1. CdNaSb (Pnma), temperature: 300, doping: 20: a constant relaxation time in r2SCAN with spin-orbit coupling thermopower at 300 K for electron doping of 10²⁰ cm⁻³ within the constant scattering time approximation -52 μV K⁻¹, Seebeck coefficient at 300 K and a hole concentration of 10²⁰ cm⁻³ in the constant relaxation time approximation 99 μV K⁻¹